DFT results

Q: What does PBE give for YAgOSe [R3m, No. 160]?
A: The theoretical bandgap is 0.16 eV.